Simulation summary

[transition-state theory on optB88-vdW//r2SCAN+rVV10] OH-terminated amorphous SiO₂ (4.1 OH nm⁻²), reaction O-[C3H9Si]* + Hf(OiPr)4 → O-Hf(OiPr)3* + [C3H9Si]OiPr (Hf(OiPr)4 = tetraisopropoxohafnium) at a full inhibitor layer of (dimethylamino)trimethylsilane (bound by SiMe3(NMe2) + H* → SiC3H9* + C2H7N; 2.8 per nm²), 1.45 nm² supercell, gas pressure 10 Pa (remark: not checked against measurements; an unconfirmed saddle; one patch of a glass that a learned potential made; the separated products may be too high; the slab has a lower form; with estimated vibrations): log10 of net reaction events per site per second at 150 °C, disregarding competing reactions = -17.9, log10 of net reaction events per site per second at 250 °C, disregarding competing reactions = -15.7, log10 of net reaction events per site per second at 350 °C, disregarding competing reactions = -14.2